According to RPBE on r2SCAN+rVV10 geometries, a short-circuited Mo(110)/wurtzite Al0.67Sc0.33N(0001)/Mo(110) capacitor (8 cation planes thick, ordered alloy with zigzag chains of the rarer cation, bcc Mo strained to fit the film, single domain, with Ga in place of all the outermost cations at its top interface, at the bottom electrode) (remark: the same calculation in r2SCAN+rVV10 missed its lab check; an interface reacted; includes any change in the interface's bonding) has a change in the electron barrier on polarization switching (pointing away from the electrode minus toward it) of -0.53 eV.
At the spin-polarized r2SCAN+rVV10 on geometries relaxed without spin level, a zero-bias junction of FE Hf0.5Zr0.5O2(001) (Pca2_1) with Ti-terminated TiN(111) on both sides (8 cation planes thick, ordered alloy, rock-salt TiN strained to fit the film, abrupt single-domain model, polarization counted from cubic fluorite, with Al in place of the metal of the electrode's first plane at its top interface, at the top electrode) (remark: the same calculation in r2SCAN+rVV10 missed its lab check; electrons in the film probably pin an interface's barrier; includes any change in the interface's bonding) shows a change in the electron barrier on polarization switching (pointing away from the electrode minus toward it) of 0.52 eV.
According to r2SCAN+rVV10, a shorted metal-ferroelectric-metal structure of Pca2_1 Hf0.5Zr0.5O2(001) with W(110) as top and bottom electrodes (8 cation planes thick, ordered alloy, bcc W strained to fit the film, abrupt single-domain model, polarization counted from cubic fluorite, with 1/2 N added for each outermost cation at its top interface, at the top electrode) (remark: this method missed its lab check; includes any change in the interface's bonding) has a change in the electron barrier on polarization switching (pointing away from the electrode minus toward it) of -0.22 eV and an effective screening length of -0.016 Å.
At the r2SCAN+rVV10 level, a shorted metal-ferroelectric-metal structure of Pca2_1 ZrO2(001) with W(110) as top and bottom electrodes (8 cation planes thick, bcc W strained to fit the film, abrupt single-domain model, polarization counted from cubic fluorite, with 1/2 O added and 1/2 H added for each outermost cation at its top interface, at the bottom electrode) (remark: this method missed its lab check; includes any change in the interface's bonding) shows a change in the electron barrier on polarization switching (pointing away from the electrode minus toward it) of -0.34 eV and an effective screening length of -0.028 Å.
According to RPBE on r2SCAN+rVV10 geometries, a zero-bias junction of FE ZrO2(001) (Pca2_1) with Ti-terminated TiN(111) on both sides (8 cation planes thick, rock-salt TiN strained to fit the film, abrupt single-domain model, polarization counted from cubic fluorite, with 1/2 O removed for each outermost cation at its top interface, at the bottom electrode) (remark: the same calculation in r2SCAN+rVV10 missed its lab check; a band edge is near the Fermi level in r2SCAN+rVV10, so carriers may spill into the film; electrons in the film probably pin an interface's barrier; includes any change in the interface's bonding) has a change in the electron barrier on polarization switching (pointing away from the electrode minus toward it) of 0.20 eV.
At the PBEsol with a finer k-mesh on r2SCAN+rVV10 geometries level, a shorted capacitor of tetragonal (P4mm) BaTiO3 (001) between Pt(001) electrodes (17 cation planes thick, ending in BaO, at -3% biaxial strain, fcc Pt strained to fit the film, abrupt single-domain model) (remark: the same calculation in r2SCAN+rVV10 missed its lab check; includes any change in the interface's bonding) shows a change in the electron barrier on polarization switching (pointing away from the electrode minus toward it) of -0.33 eV.
At the RPBE on r2SCAN+rVV10 geometries level, a shorted capacitor of polar (Pca21) ZrO2 (111) between Ru(0001) electrodes (6 cation planes thick, hcp Ru strained to fit the film, abrupt single-domain model, polarization counted from cubic fluorite, with 1 O added for each outermost cation at its top interface, at the top electrode) (remark: the same calculation in r2SCAN+rVV10 missed its lab check; includes any change in the interface's bonding) shows a change in the electron barrier on polarization switching (pointing away from the electrode minus toward it) of 0.27 eV.
At the r2SCAN+rVV10 level, a wurtzite-phase AlN (0001) layer between two grounded Ti-terminated TiN (111) contacts (8 cation planes thick, rock-salt TiN strained to fit the film, abrupt single-domain model, with 1/3 N added for each outermost cation at its top interface, at the bottom electrode) (remark: this method missed its lab check; includes any change in the interface's bonding) shows a change in the electron barrier on polarization switching (pointing away from the electrode minus toward it) of -0.39 eV and an effective screening length of -0.013 Å.
According to TASK on r2SCAN+rVV10 geometries, a shorted capacitor of polar (Pca21) Hf0.5Zr0.5O2 (001) between Ta-ended TaN(111) electrodes (8 cation planes thick, ordered alloy, rock-salt TaN strained to fit the film, abrupt single-domain model, polarization counted from cubic fluorite, with 1/2 O added and 1/2 H added for each outermost cation at its top interface, at the top electrode) (remark: the same calculation in r2SCAN+rVV10 missed its lab check; an electrode reconstructed; includes any change in the interface's bonding) has a change in the electron barrier on polarization switching (pointing away from the electrode minus toward it) of -1.18 eV.
At the PBEsol on r2SCAN+rVV10 geometries level, a shorted capacitor of wurtzite Al0.75Y0.25N (0001) between B-ended ZrB2(0001) electrodes (8 cation planes thick, ordered alloy with zigzag chains of the rarer cation, AlB2-type ZrB2 strained to fit the film, abrupt single-domain model) (remark: the same calculation in r2SCAN+rVV10 missed its lab check; the electrode is strained by up to 5.6%; includes any change in the interface's bonding) shows a change in the electron barrier on polarization switching (pointing away from the electrode minus toward it) of -0.96 eV.
At the r2SCAN+rVV10 level, a shorted metal-ferroelectric-metal structure of Pca2_1 ZrO2(001) with Mo(110) as top and bottom electrodes (8 cation planes thick, bcc Mo strained to fit the film, abrupt single-domain model, polarization counted from cubic fluorite, with 1 O removed for each outermost cation at its top interface, at the top electrode) (remark: this method missed its lab check; includes any change in the interface's bonding) shows a change in the electron barrier on polarization switching (pointing away from the electrode minus toward it) of 0.77 eV and an effective screening length of 0.072 Å.
According to PBEsol with a finer k-mesh on r2SCAN+rVV10 geometries, a shorted metal-ferroelectric-metal structure of Pca2_1 Hf0.5Zr0.5O2(001) with Mo(110) as top and bottom electrodes (8 cation planes thick, ordered alloy, bcc Mo strained to fit the film, abrupt single-domain model, polarization counted from cubic fluorite, with 1/2 O removed for each outermost cation at its top interface, at the top electrode) (remark: the same calculation in r2SCAN+rVV10 missed its lab check; includes any change in the interface's bonding) has a change in the electron barrier on polarization switching (pointing away from the electrode minus toward it) of 0.32 eV.